Simulation summary

Bi2Ge3Se6 (space group Cm); r2SCAN+D4; formation energy: -0.29 eV per atom
NaTl3Cl4 (space group R3m); r2SCAN+rVV10; formation energy: -1.37 eV per atom
Ag2BiZn2GaTe2O12 (space group I41/acd); r²SCAN; formation energy: -1.21 eV per atom
YSbO3 (space group R-3); HSE06; formation energy: -2.43 eV per atom